Calculated properties

In2AlGa3P6 (space group Cm, No. 8) by GFN1-xTB (tight binding) => alloy formation enthalpy from the C2/m parent compounds InGa2P3 and InAl2P3 -2.477 meV per atom